Computed values

decomposition of surface-bound Al(CH3)2BrCl to surface-bound Al(CH3)BrCl and CH3 on aluminum-terminated Al3Ti(110)
functional: rev-vdW-DF2
remark: this method missed its lab check
energy barrier for the surface reaction from the adsorbed initial state: 0.89 eV

bare TiN(100), reaction [C5H4N]* + Ru(chd)(CO)3 → [C5H4N]Ru(chd)(CO)2* + CO (Ru(chd)(CO)3 = tricarbonyl(1,3-cyclohexadiene)ruthenium) at a full inhibitor layer of pyridine (bound by pyridine → C5H4N* + ½ H2; 4.5 per nm²), less one molecule per cell,, 1.78 nm² cell
functional: rev-vdW-DF2//r2SCAN+rVV10
remark: not checked against measurements; a spectator ligand has slipped on or left its metal; other bonds change too
reaction energy from the separated reactants to the adsorbed products: 1.03 eV
ΔE, separated reactants → separated products: 1.17 eV